DFT results

Crystal	Space group	Theory	Remark	E_form [eV per atom]
sodium indium scandium selenide (Na2InScSe4)	I-4	HSE06 hybrid DFT	doubtful: it relaxed to a cell whose proportions differ from the given one's by over 8%	-1.26
barium bismuth sulfide (BaBi2S4)	Cmcm	r2SCAN meta-GGA	-	-1.03